Computed values

| Crystal | Space group | Method | Magnetic moment [μ_B/atom] |
|---|---|---|---|
| As1 Rh1 V1 | P-62m, #189 | r2SCAN | 0.00 |
| F4 Ni1 Rb2 | I4/mmm, #139 | r2SCAN+U | 0.00 |
| Fe1 Li1 O9 P3 | P212121, #19 | r2SCAN+U | 0.29 |
| F9 Fe2 Sc1 | P-3m1, #164 | r2SCAN+U | 0.00 |
| Ba2 Fe1 O6 Pt1 | R-3m, #166 | r2SCAN+U | 0.10 |
| CsGd2Cu3S5 | Cmcm | r2SCAN | 0.00 |
| Ac2 Fe1 Ir1 O8 | P-1, #2 | r2SCAN+U | 0.00 |
| Fe3Al13 | R3c | r2SCAN | 0.00 |